{"formula": "Pd4Pt3", "sg": "C2/m", "xc": "DFT (r2SCAN)", "elastic constant (C46) [GPa]": -6.0}
{"formula": "MnPd8Pt2", "sg": "C2/m", "xc": "DFT (r2SCAN)", "elastic constant (C44) [GPa]": 94.3, "elastic constant (C55) [GPa]": 43.3, "elastic constant (C66) [GPa]": 88.3, "elastic constant (C15) [GPa]": -17.8, "elastic constant (C25) [GPa]": -4.1, "elastic constant (C35) [GPa]": 15.6}
{"formula": "Cu2HgSnTe3S", "sg": "Cm", "xc": "r2SCAN+rVV10", "elastic constant (C11) [GPa]": 86.8, "elastic constant (C12) [GPa]": 30.5, "elastic constant (C13) [GPa]": 48.4, "elastic constant (C22) [GPa]": 91.0, "elastic constant (C23) [GPa]": 47.3, "elastic constant (C33) [GPa]": 74.0}
{"formula": "Ni2Ir", "sg": "C2/m", "xc": "DFT (r2SCAN)", "elastic constant (C44) [GPa]": 123, "elastic constant (C55) [GPa]": 74.3, "elastic constant (C66) [GPa]": 97.6, "elastic constant (C15) [GPa]": 16.2, "elastic constant (C25) [GPa]": -14.1, "elastic constant (C35) [GPa]": -4.4}
{"formula": "Y6Ge3TeSe2", "sg": "C2/m", "xc": "r2SCAN+rVV10", "elastic constant (C11) [GPa]": 155, "elastic constant (C12) [GPa]": 25.0, "elastic constant (C13) [GPa]": 28.6, "elastic constant (C22) [GPa]": 127, "elastic constant (C23) [GPa]": 57.6, "elastic constant (C33) [GPa]": 124}
{"formula": "Mg3MoN4", "sg": "C2/m", "xc": "DFT (r2SCAN)", "elastic constant (C46) [GPa]": -3.5}
{"formula": "Mg2MnTeO6", "sg": "R3", "xc": "r2SCAN+U", "elastic constant (C15) [GPa]": -3.2}
{"formula": "SmMnB4", "sg": "Pbam", "xc": "DFT (r2SCAN)", "elastic constant (C11) [GPa]": 478, "elastic constant (C12) [GPa]": 47.5, "elastic constant (C13) [GPa]": 69.9, "elastic constant (C22) [GPa]": 470, "elastic constant (C23) [GPa]": 68.6, "elastic constant (C33) [GPa]": 312}
{"formula": "MgInSn3", "sg": "Ama2", "xc": "DFT (r2SCAN)", "elastic constant (C11) [GPa]": 57.8, "elastic constant (C12) [GPa]": 25.7, "elastic constant (C13) [GPa]": 23.2, "elastic constant (C22) [GPa]": 69.8, "elastic constant (C23) [GPa]": 34.3, "elastic constant (C33) [GPa]": 59.3}
{"formula": "TiMnSi2", "sg": "Pbam", "xc": "DFT (r2SCAN)", "elastic constant (C11) [GPa]": 292, "elastic constant (C12) [GPa]": 52.7, "elastic constant (C13) [GPa]": 79.1, "elastic constant (C22) [GPa]": 324, "elastic constant (C23) [GPa]": 93.5, "elastic constant (C33) [GPa]": 353}
{"formula": "SrCuAlSe3", "sg": "P21/m", "xc": "DFT (r2SCAN)", "elastic constant (C11) [GPa]": 69.8, "elastic constant (C12) [GPa]": 28.4, "elastic constant (C13) [GPa]": 43.9, "elastic constant (C22) [GPa]": 114, "elastic constant (C23) [GPa]": 36.2, "elastic constant (C33) [GPa]": 110}
{"formula": "Sc3Ti2TaN6", "sg": "C2/m", "xc": "DFT (r2SCAN)", "elastic constant (C11) [GPa]": 506, "elastic constant (C12) [GPa]": 133, "elastic constant (C13) [GPa]": 142, "elastic constant (C22) [GPa]": 507, "elastic constant (C23) [GPa]": 144, "elastic constant (C33) [GPa]": 503}
{"formula": "ZnCoFe4O8", "sg": "R3m", "xc": "r2SCAN+U", "elastic constant (C11) [GPa]": 299, "elastic constant (C12) [GPa]": 135, "elastic constant (C13) [GPa]": 127, "elastic constant (C33) [GPa]": 299, "elastic constant (C44) [GPa]": 57.4, "elastic constant (C14) [GPa]": 17.2}
{"formula": "Pb4BiO4(PO4)", "sg": "P-1", "xc": "r2SCAN+rVV10", "elastic constant (C11) [GPa]": 99.5, "elastic constant (C12) [GPa]": 45.6, "elastic constant (C13) [GPa]": 27.8, "elastic constant (C22) [GPa]": 150, "elastic constant (C23) [GPa]": 33.6, "elastic constant (C33) [GPa]": 67.5}
{"formula": "Pt4Cu2In2B", "sg": "I4/mmm", "xc": "DFT (r2SCAN)", "remark": "elastically unstable", "elastic constant (C11) [GPa]": 178, "elastic constant (C12) [GPa]": 241, "elastic constant (C13) [GPa]": 152, "elastic constant (C33) [GPa]": 215, "elastic constant (C44) [GPa]": 19.2, "elastic constant (C66) [GPa]": 39.8}
{"formula": "La2YTaO7", "sg": "Cmcm", "xc": "DFT (r2SCAN)", "elastic constant (C44) [GPa]": 97.9, "elastic constant (C55) [GPa]": 80.2, "elastic constant (C66) [GPa]": 62.7}